Crystal; Space group; Functional; Result
Y6Au2Zn; Immm; r2SCAN; "shortest Au–Au distance 2.81 Å; shortest Y–Au distance 2.85 Å; shortest Y–Zn distance 3.10 Å"
Ba6NiZn; P-31c; r2SCAN; "shortest Ba–Ni distance 3.11 Å; shortest Ba–Zn distance 3.38 Å"
orthorhombic NaYUS4; Imma, orthorhombic; r²SCAN+rVV10; "shortest U–S distance 2.70 Å; shortest Na–S distance 2.72 Å; shortest Y–S distance 2.74 Å"
monoclinic Ag11In9; P2/m, monoclinic; r2SCAN; "shortest Ag–Ag distance 2.76 Å; shortest Ag–In distance 2.79 Å"
trigonal RbPt2S3; P-3m1, trigonal; r²SCAN+rVV10; "shortest Pt–S distance 2.34 Å; shortest Rb–S distance 3.37 Å"
cubic LiEuF3; Pm-3m, cubic; r2SCAN; "shortest Li–F distance 1.91 Å; shortest Eu–F distance 2.70 Å"
monoclinic NaTl2ScCl6; P21/c, monoclinic; r²SCAN+rVV10; "shortest Sc–Cl distance 2.48 Å; shortest Na–Cl distance 2.71 Å; shortest Tl–Cl distance 3.20 Å"
hexagonal perovskite CsCuCl3; P6122, hexagonal; r²SCAN+rVV10; "shortest Cu–Cl distance 2.29 Å; shortest Cs–Cl distance 3.57 Å"
tetragonal Zr2VNi; P4/mmm, tetragonal; r2SCAN; "shortest Zr–Ni distance 2.80 Å; shortest Zr–V distance 2.88 Å"
hexagonal YCu2In3; P6/mmm, hexagonal; r2SCAN; "shortest Cu–In distance 2.68 Å; shortest Y–Cu distance 3.35 Å"
orthorhombic Ca11GaSb9; Iba2, orthorhombic; r²SCAN+rVV10; "shortest Ga–Sb distance 2.76 Å; shortest Sb–Sb distance 2.85 Å; shortest Ca–Sb distance 3.03 Å"
monoclinic Li2PbPuSe4; P2/m, monoclinic; r2SCAN; "shortest Li–Se distance 2.80 Å; shortest Pu–Se distance 2.80 Å; shortest Pb–Se distance 3.01 Å"
cubic YFe4Ga; F-43m, cubic; r2SCAN; "shortest Fe–Fe distance 2.51 Å; shortest Fe–Ga distance 2.95 Å; shortest Y–Fe distance 2.95 Å"
monoclinic Ba2InAsO; P21/m, monoclinic; r²SCAN+rVV10; "shortest In–O distance 2.28 Å; shortest Ba–O distance 2.59 Å; shortest In–As distance 2.82 Å"
CsNpNbO6; Imma; r2SCAN; "shortest Nb–O distance 1.95 Å; shortest Np–O distance 2.04 Å; shortest Cs–O distance 3.32 Å"
NdCu4Ag; F-43m; r2SCAN; "shortest Cu–Cu distance 2.50 Å; shortest Cu–Ag distance 2.97 Å; shortest Nd–Cu distance 2.98 Å"
cubic TbTl; Pm-3m, cubic; r2SCAN; shortest Tb–Tl distance 3.27 Å
Ti4VCo3; Pmmm; r2SCAN; "shortest Ti–Co distance 2.57 Å; shortest Ti–V distance 2.62 Å"
orthorhombic Sr2MgPt2Al; Ibam, orthorhombic; r2SCAN; "shortest Pt–Al distance 2.54 Å; shortest Mg–Pt distance 2.71 Å; shortest Sr–Pt distance 3.18 Å"
KNaMnO2; Cccm; r²SCAN+U; "shortest Mn–O distance 2.03 Å; shortest Na–O distance 2.26 Å; shortest K–O distance 2.81 Å"
Ba6ZnGa3; P21/m; r2SCAN; "shortest Ga–Ga distance 3.06 Å; shortest Ba–Ga distance 3.27 Å; shortest Ba–Zn distance 3.32 Å"
orthorhombic TbNi4Si; Cmmm, orthorhombic; r2SCAN; "shortest Ni–Si distance 2.34 Å; shortest Tb–Ni distance 2.77 Å"
LaRhSiN; P4/nmm; r2SCAN; "shortest Si–N distance 1.76 Å; shortest Rh–Si distance 2.36 Å; shortest La–N distance 2.43 Å"
monoclinic KMn5Se8; C2/m, monoclinic; r2SCAN; "shortest Mn–Se distance 2.53 Å; shortest K–Se distance 3.47 Å"
rhombohedral Sc4PtCu2Ga; R-3m, rhombohedral; r2SCAN; "shortest Sc–Pt distance 2.78 Å; shortest Sc–Cu distance 2.79 Å; shortest Sc–Ga distance 2.86 Å"
tetragonal Ca2PdGa10; I4/mmm, tetragonal; r2SCAN; "shortest Ga–Ga distance 2.44 Å; shortest Pd–Ga distance 2.56 Å; shortest Ca–Ga distance 3.21 Å"
orthorhombic SrHg2; Imma, orthorhombic; r2SCAN; "shortest Hg–Hg distance 2.90 Å; shortest Sr–Hg distance 3.47 Å"
tetragonal Sr2BiH; P4/nmm, tetragonal; r²SCAN+rVV10; "shortest Sr–H distance 2.48 Å; shortest Bi–H distance 3.34 Å"
C10H16MgO14; P2/m; r²SCAN+rVV10; "shortest H–O distance 0.97 Å; shortest H–C distance 1.08 Å; shortest C–O distance 1.23 Å; shortest C–C distance 1.39 Å; shortest Mg–O distance 2.04 Å"
orthorhombic KInF4; Pnma, orthorhombic; r2SCAN; "shortest In–F distance 2.02 Å; shortest K–F distance 2.66 Å"
monoclinic BaSr(CN2)I2; Cm, monoclinic; r²SCAN+rVV10; "shortest C–N distance 1.23 Å; shortest Sr–N distance 2.67 Å; shortest Ba–N distance 2.77 Å; shortest Sr–I distance 3.33 Å; shortest Ba–I distance 3.39 Å"
cubic TaCo4Ir; F-43m, cubic; r2SCAN; "shortest Co–Co distance 2.35 Å; shortest Co–Ir distance 2.76 Å; shortest Ta–Co distance 2.76 Å"